First-principles data

Be2Pt2Ba (102) in I4/mmm by r²SCAN -> surface energy 1.06 J/m²
AsTe2 in P-3m1 by optB86b-vdW -> volume 28.0 Å³ per atom
Sc2Y2Te3Se2S2 (10-1) in P2/m by r²SCAN -> surface energy 0.30 J/m²
silver chromium thiophosphate in P312 by r²SCAN -> largest atomic moment 2.78 μB, magnetisation 0.17 T, lead of parallel spins over the best other order 0.6 meV per magnetic atom
HfZrS6 in Pm, (001) surface by r2SCAN+rVV10 -> surface energy 0.17 J/m²
BiAsO3 in P21/c by HSE06 -> formation energy -1.22 eV per atom
ThSr2Si2O8 in R-3m by r2SCAN+rVV10 -> density 6.02 g/cm³, energy above competing phases 32 meV/atom, cohesive energy 6.75 eV/atom
Na2Ca2N in P-3m1, (0001) surface by r2SCAN+rVV10 -> surface energy 0.29 J/m²
Ruddlesden–Popper bilayer strontium ruthenate in Ccce by r²SCAN (remark: the magnetic order is undecided) -> net magnetic moment 0.33 μB per atom
copper aluminum disulfide in I-42d by HSE06 -> volume 19.5 Å³ per atom
Ba2PbSc2S6 in C2/c, (010) surface by r²SCAN -> surface energy 0.45 J/m²
In2SeS2 in P-3m1 by r2SCAN+rVV10 -> theoretical least direct gap 1.11 eV
Zr3Y4O12 (31-1) in C2/m by r²SCAN -> surface energy 1.17 J/m²
ZrSc3N4 in Pm-3m by r²SCAN -> density 5.09 g/cm³, energy above competing phases -5 meV/atom, cohesive energy 6.77 eV/atom, states at Fermi level 0.13 per eV per atom
CaCl2 in Fm-3m by PBE0, of the electrons alone, at long wavelengths -> birefringence 0.000, refractive index 1.690 [experiment: CaCl2 (hydrophilite, Pnnm): refractive index = 1.605 (at 589 nm)]
TeSe5 in P1 by r2SCAN+rVV10 -> formation energy 0.02 eV per atom